Calculations on tetragonal Nb-Fe compound Nb2Fe (I4/mmm) with RPA@PBEsol (remark: doubtful: it includes the strain energy of another functional's geometry) yield a formation energy of 0.04 eV atom⁻¹.
Calculations on tetragonal barium zirconium niobium oxide (Ba2ZrNbO6) (P4/mmm) (1 + 1 superlattice) with LDA (remark: doubtful: it includes the strain energy of another functional's geometry) yield a formation energy of -3.44 eV atom⁻¹.
Calculations on tetragonal Ga3P2As (I-4m2) with MACE-MPA-0 (machine-learned potential) yield a formation energy of -0.40 eV atom⁻¹.
Calculations on trigonal Mg2SrBaP2H2 (P3m1) (1 + 1 superlattice) with LDA (remark: doubtful: it includes the strain energy of another functional's geometry) yield a formation energy of -0.94 eV atom⁻¹.
Calculations on trigonal Au2Ce2SiGe (P3m1) (1 + 1 superlattice) with PBEsol yield a formation energy of -0.73 eV atom⁻¹.
Calculations on hexagonal Nb2PB (P63/mmc) with PET-OMat-S (machine-learned potential) yield a formation energy of -0.80 eV atom⁻¹.
With HSE06, we obtain for tetragonal Mo2B (I4/mcm) a formation energy of -0.34 eV atom⁻¹. Experimentally, it has a formation enthalpy of -106.8 kJ/mol (tetragonal).
With PET-OMat-S (machine-learned potential), we obtain for Hf3SnN (Cmcm) a formation energy of -0.95 eV atom⁻¹.
Calculations on HfZr3Ti3In (P-6m2) (1 + 1 superlattice) with WC (remark: doubtful: it includes the strain energy of another functional's geometry) yield a formation energy of 0.00 eV atom⁻¹.
With r²SCAN+SOC, we obtain for orthorhombic Ta-Ti-W-Ir compound Ta3Ti3WIr5 (Cmm2) (1 + 1 superlattice) (remark: doubtful: it includes the strain energy of another functional's geometry) a formation energy of -0.65 eV atom⁻¹.
With PBEsol, we obtain for BaAuP (I-4m2) a formation energy of -0.87 eV atom⁻¹.
Calculations on tetragonal Ti-W-Mn-Co compound Ti2W4MnCo (P-4m2) (1 + 1 superlattice) with r2SCAN (remark: doubtful: it includes the strain energy of another functional's geometry) yield a formation energy of -0.02 eV atom⁻¹.